Calculated properties

[LDA] Ru2Cl5Br (space group Amm2), +3% biaxial strain in the (001) plane: density of states within about 0.2 eV of the Fermi energy = 0.806 states/eV per atom
[r²SCAN] Pb2HfNbO6 (space group P4/mmm, tetragonal): density of states within about 0.2 eV of the Fermi energy = 0.361 states/eV per atom